Simulation summary

PBEsol+U+V (U and V by linear response) predicts that tetragonal spinel Rh<sub>2</sub>CuO<sub>4</sub> (element: Rh) has a PBEsol+U+V band gap of 1.51 eV.